clean tungsten (110) surface, reaction MoOCl4 → MoOCl3* + Cl* at a full inhibitor layer of butylphosphonic acid (bound by BuPO3H2 → PC4H10O3* + ½ H2; 5.4 per nm²), less one molecule per cell,, 1.48 nm² of surface per supercell; rev-vdW-DF2//r2SCAN+rVV10 (remark: not checked against measurements; the inhibitors move aside, over an unknown barrier; the reference layer relaxed to a lower form); apparent barrier (transition state vs. separated reactants) -1.22 eV